PdBaF$_{4}$ (space group P4/mbm, No. 127), element: F / an NMR calculation (GIPAW in r2SCAN-L, calibrated on measured shifts) / mean δ$_{iso}$(¹⁹F): -354 ppm
BaNiF$_{6}$ (barium hexafluoronickelate(IV)) (space group R-3m, No. 166), element: F / an NMR calculation (GIPAW in PBEsol, calibrated on measured shifts) / mean δ$_{iso}$(¹⁹F): -253 ppm